Calculated properties

r2SCAN gives monoclinic Zr32GeTe31 [Cm] a calculated density of 7.31 g cm⁻³, a formation energy with respect to competing phases of 38 meV per atom, a cohesive energy E_c of 5.00 eV/atom and a N(E_F) of 0.33 per eV per atom.